{"formula": "Zn at the symmetric Σ7 (213̄0)[0001] tilt GB in hexagonal close-packed Ru", "case": "1.64 solute atoms per nm²", "xc": "DFT (PBEsol)", "remark": "the same calculation in r2SCAN missed its lab check", "E_seg at the most stable site (reference: most stable site in bulk Ru, negative = bound) [eV]": -0.92}